Task: estimate the r2SCAN result for copper scandium sulfide (CuSc$_5$S$_4$) [No. 12].
Answer: EFG V$_{zz}$ (Cu) -2.42 ×10²¹ V/m², asymmetry parameter of the electric field gradient at Cu 0.28, modulus of the copper nuclear quadrupole coupling e²Qq/h 12.9 MHz and position of the highest-frequency peak in the copper NQR spectrum 6.53 MHz

Task: estimate the r²SCAN+U+rVV10 result for K2AgMnBr6 [P21/c].
Answer: EFG V$_{zz}$ (K) 0.49 ×10²¹ V/m², asymmetry parameter of the electric field gradient at K 0.85, modulus of the potassium nuclear quadrupole coupling e²Qq/h 0.717 MHz, position of the highest-frequency peak in the potassium NQR spectrum 0.399 MHz, EFG V$_{zz}$ (Ag) -0.82 ×10²¹ V/m² and asymmetry parameter of the electric field gradient at Ag 0.28